First-principles data

At the DFT-HSE06 level, rhombohedral TlGaO2 (R-3m) shows a calculated minimum direct band gap of 1.56 eV and a calculated energy gap including spin-orbit interaction of 0.17 eV.

Experiment gives RbAu (CsCl type, Pm-3m) a density of 6.78 g/cm³. At the DFT-HSE06 level, hexagonal RbAu (P63/mmc) shows a calculated minimum direct band gap of 3.26 eV, a calculated energy gap including spin-orbit interaction of 3.20 eV, a crystallographic density D_x of 4.15 g/cm3 and an E_hull (compound itself excluded from the hull) of 92 meV/atom.

Experimentally, Nb2O5 (orthorhombic, Pbam) has a band gap of 3.5 eV. Experimentally, Nb2O5 (phase not stated) has a band gap of 3.4 eV (approximate). According to DFT-HSE06, R-Nb2O5 has a calculated minimum direct band gap of 4.44 eV and a calculated energy gap including spin-orbit interaction of 3.72 eV.

According to DFT-HSE06, monoclinic AgMgInSe3 (Cm) has a calculated minimum direct band gap of 1.25 eV.